Calculated properties

crystal  symmetry  case  lab value  method  remark  result
GdCuAl4Ge2  R-3m  -  -  GGA-PBEsol  -  theoretical density 5.276 g/cc; mean nearest-neighbour distance 2.541 angstrom; lattice constant a 4.119 angstrom; c lattice constant 30.46 angstrom; avg. NN distance at the Cu site (8 neighbors) 2.472 angstrom
Ni3Sb4  C2/m  at 7.5 GPa  -  GGA-PBEsol  -  lattice constant a 11.92 angstrom; unit-cell edge length b 3.943 angstrom; c lattice constant 5.308 angstrom; theoretical density 9.158 g/cc; mean nearest-neighbour distance 2.534 angstrom
InF3  Pm-3m  -  InF3 (R-3c): band gap 8.2 eV  GW (G0W0@PBE)  -  computed direct gap E_g,dir 8.335 eV
Ge2Ga2S5  P-3m1  -  -  HSE  -  computed electronic band gap 0.0 eV
CdMgSe2  P3m1  -  -  SevenNet-0 (machine-learned potential)  -  average volume per atom 28 Å³ per atom
K2Au2SeS5  C2  -  -  TPSS  doubtful: it includes the strain energy of another functional's geometry  enthalpy of formation -0.4 eV per atom
Ti4MoCu3  P4/mmm  -2.4% uniaxial strain along [100]  -  GGA-PBEsol  -  computed electronic band gap 0.0 eV
NaCl-type LuBi  -  -1.5% uniaxial strain along [001]  -  r²SCAN  -  lowest zone-centre optic mode frequency (negative when imaginary) 115.2 cm-1
AgZnNbO4  I-4  -  -  HSE  -  average volume per atom 17 Å³ per atom
CsLiZrF6  P312  -3% biaxial strain in the (0001) plane  -  GGA-PBEsol  -  reciprocal of the direction-averaged inverse hole effective mass 2.091 m_e; strain energy per atom 5.368 meV/atom; average in-plane stress (σ_xx + σ_yy)/2 (tensile > 0) -1.586 GPa
K2NiCoH6  P-3m1  -  -  DFT-LDA  -  magnetic moment 0.0 μ_B/atom
Hf3Zr3FeSb2  P-62m  -  -  PET-OMat-S (machine-learned potential)  -  lowest zone-centre optic mode frequency (negative when imaginary) 79.53 cm-1
CrV2MoN4  P-3m1  -1% biaxial strain in the (0001) plane  -  SCAN+rVV10  -  average volume per atom 9 Å³ per atom
Mg2Al2MnS6  C2/m  -  -  SCAN  -  average electron effective mass 0.60 m_e
CaBeNH  P3m1  -  -  GGA-PBEsol  -  bulk modulus 87 GPa
Ir4NiCu  P3m1  -  -  GGA-PBEsol  -  density of states within about 0.2 eV of the Fermi energy 1.345 states/eV per atom